Q: What does HSE06 give for the (Hᵢ + Cᵢ) complex in 4H-carborundum (4H polytype, charge 0, spin 1/2, about Cs symmetry, nucleus: C with 4 Si at 1.88 to 1.91 Å, 3.01 Å from the atom with the most spin, mean of 2 alike)?
A: The carbon-13 contact hyperfine coupling is 18.1 MHz, the ¹³C anisotropic hyperfine parameter b (A∥ = a + 2b) is 1.78 MHz, the atomic spin population (Voronoi partitioning) is 0.017 electrons, the l = 0 projected spin population in the atom's PAW sphere is 0.003 electrons and the p-orbital spin population in the atom's PAW sphere is 0.008 electrons.